{"formula": "Sr2LaF8", "sg": "Immm, orthorhombic", "case": "(001) surface plane, 18.2 Å film", "xc": "GGA-PBEsol", "calculated band gap [eV]": 0.00}
{"formula": "tin diselenide", "sg": "R-3m, rhombohedral", "case": "2D slab, 1 layer", "measured": "bulk SnSe2 (P-3m1): band gap = 1.02 eV", "xc": "HSE06+D3", "calculated band gap [eV]": 1.56}